DFT results

Task: estimate the r2SCAN+rVV10 result for NaMg2AlSe4 (I-42m).
Answer: theoretical band-gap energy 3.14 eV

Q: What does PBEsol+D3 give for rhombohedral KNaBeGeCl6 (R3, #146)?
A: The theoretical band-gap energy is 4.10 eV.

Q: What does DFT-HSE06 give for tetragonal SrB2C2(100) (P4/mbm, #127) (film thickness 13.5 Å)?
A: The theoretical band-gap energy is 0.47 eV.

Task: estimate the GAM result for monoclinic GaAl4PAs4 (Cm, #8).
Answer: theoretical band-gap energy 1.63 eV

Q: What does HISS give for rhombohedral Sn2Ge3Se2Te3(11-20) (R3m, #160) (film thickness 6.3 Å)?
A: The theoretical band-gap energy is 1.07 eV.

Q: What does DFT-HSE06 give for Rb2AsOF5 (I4mm)?
A: The theoretical band-gap energy is 5.58 eV.

Q: What does DFT-HSE06 give for cubic CsLiSeO4 (F-43m, #216)?
A: The theoretical band-gap energy is 6.18 eV.

Q: What does DFT-HSE06 give for rhombohedral Pd2AgCuIn(11-20) (R3m, #160) (film thickness 4.3 Å)?
A: The theoretical band-gap energy is 0.00 eV.

Task: estimate the mBEEF result for monoclinic Ba3Ag2Sn2(010) (C2/m, #12) (film thickness 9.9 Å).
Answer: theoretical band-gap energy 0.00 eV

Task: estimate the PBEsol+DMFT result for monoclinic CuNb2Se6 (C2/m, #12).
Answer: theoretical band-gap energy 0.00 eV

Task: estimate the DFT-PBEsol result for tetragonal CsNaSb(100) (I4/mmm, #139) (film thickness 8.2 Å).
Answer: theoretical band-gap energy 0.00 eV

Task: estimate the WC result for the (010) surface of TiMo (Pmmn) (14.1 Å film).
Answer: theoretical band-gap energy 0.00 eV

Q: What does WC give for rhombohedral Co4NiCu2(11-20) (R3m, #160) (film thickness 6.1 Å)?
A: The theoretical band-gap energy is 0.00 eV.

Q: What does DFT-HSE06 give for B11 TiAu (P4/nmm, #129)?
A: The theoretical band-gap energy is 0.00 eV.

Q: What does DFT-r2SCAN give for trigonal BaIrSbO6(11-20) (P312, #149) (film thickness 5.3 Å)?
A: The theoretical band-gap energy is 1.15 eV.

Q: What does HSE12 give for tetragonal WRu3(100) (I4/mmm, #139) (film thickness 7.6 Å)?
A: The theoretical band-gap energy is 0.00 eV.

Q: What does optB88-vdW give for the (110) surface of Mg2Sc2Pd (I4/mmm) (6.9 Å film)?
A: The theoretical band-gap energy is 0.00 eV.

Q: What does DFT-HSE06 give for the (110) surface of Sc2PdAu (P4/mmm) (9.4 Å film)?
A: The theoretical band-gap energy is 0.00 eV.

Task: estimate the DFT-HSE06 result for Co3RhTe4Br4 (R3m).
Answer: theoretical band-gap energy 1.47 eV

Task: estimate the DFT-PBEsol result for trigonal La4Au2Ag3(11-20) (P-3m1, #164) (film thickness 10.2 Å).
Answer: theoretical band-gap energy 0.00 eV

Q: What does DFT-HSE06 give for a thin film exposing the (110) face of ZrTe (~10 Å thick, outermost Te replaced by S)?
A: The theoretical band-gap energy is 0.00 eV.

Q: What does DFT (LDA) give for orthorhombic HfVO4(001) (Pmmm, #47) (film thickness 10.0 Å)?
A: The theoretical band-gap energy is 0.00 eV.

Task: estimate the DFT-HSE06 result for the (010) surface of TaNbW6 (Imm2) (6.7 Å film).
Answer: theoretical band-gap energy 0.00 eV

Task: estimate the DFT-HSE06 result for the (100) surface of YScTe (P4/nmm) (12.6 Å film).
Answer: theoretical band-gap energy 0.00 eV

Task: estimate the HISS result for orthorhombic Zr2CrN3(010) (Immm, #71) (film thickness 9.0 Å).
Answer: theoretical band-gap energy 0.00 eV

Q: What does DFT-HSE06 give for trigonal In3AlAs4(11-20) (P3m1, #156) (film thickness 8.4 Å)?
A: The theoretical band-gap energy is 1.91 eV.

Q: What does DFT-r2SCAN give for rhombohedral RhCo5Ni(11-20) (R3m, #160) (film thickness 3.8 Å)?
A: The theoretical band-gap energy is 0.00 eV.

Task: estimate the DFT-HSE06 result for trigonal In4P3As(11-20) (P3m1, #156) (film thickness 4.2 Å).
Answer: theoretical band-gap energy 2.65 eV

Task: estimate the PBEsol+DMFT result for the (110) surface of Ti2MnFe (P4/mmm) (6.2 Å film).
Answer: theoretical band-gap energy 0.00 eV

Q: What does DFT-HSE06 give for tetragonal Y2ZnIn(110) (P4/mmm, #123) (film thickness 5.1 Å)?
A: The theoretical band-gap energy is 0.00 eV.

Q: What does HSEsol give for rhombohedral Sr2FeAuO6(11-20) (R-3, #148) (film thickness 8.4 Å) (remark: not the ground state)?
A: The theoretical band-gap energy is 0.00 eV.

Q: What does DFT-HSE06 give for trigonal NiCuSn2(11-20) (P-3m1, #164) (film thickness 8.0 Å)?
A: The theoretical band-gap energy is 0.00 eV.